Calculated properties

[ωB97M-V/SMD//B3LYP-D4] the first intermediate in the aqueous oxidation of the Ge-Sn bond of GeF3-SnH3 (a cluster model of GeSn) by HO2⁻, 3 further explicit waters, etchant at 1 mol/L, multistep oxidation; at this point: adduct: Ge–Sn(leaving group) Wiberg bond index = 0.84, q_IAO(central Ge) = 1.33 e, net atomic charge of the leaving Sn from IAO population analysis = 0.63 e, Ge-O Wiberg bond order (new bond) = 0.32